Computed values

We ran r²SCAN+rVV10 on B1 ZrN and found that its density of states within about 0.4 eV of the Fermi energy is 0.311 states/eV per atom.
We ran HSEsol on Mg3InLa2PtLi (Cm) and found that its density of states within about 0.4 eV of the Fermi energy is 0.512 states/eV per atom.
We ran r2SCAN on the neutral point defect B_i in Sr2Zn4GaSn3 (P-4m2) (supercell of 30 atoms) and found that its density of states within about 0.4 eV of the Fermi energy is 0.242 states/eV per atom.
When Ba2Zn2Al (C2/m) is calculated with r2SCAN, the density of states within about 0.4 eV of the Fermi energy is 0.742 states/eV per atom.
When the neutral point defect V_Te (3-fold site) in InBi2Te4 (R-3m) (supercell of 28 atoms) is calculated with rVV10, the density of states within about 0.4 eV of the Fermi energy is 0.372 states/eV per atom.
We ran LDA on Co11Cu3 (P-6m2) and found that its density of states within about 0.4 eV of the Fermi energy is 0.970 states/eV per atom, its spin polarization near E_F is -49.85 % and its largest on-site spin moment is 1.608 μ_B.
When TaNb11 (Immm) is calculated with HSE06, the density of states within about 0.4 eV of the Fermi energy is 1.199 states/eV per atom.
When the point defect Cr_Ni in L10 NiPt (1 in every 16 substituted) is calculated with r2SCAN, the density of states within about 0.4 eV of the Fermi energy is 1.049 states/eV per atom, the spin polarization near E_F is -49.24 %, the net spin magnetic moment per cell is 21.76 μ_B and the largest on-site spin moment is 2.850 μ_B.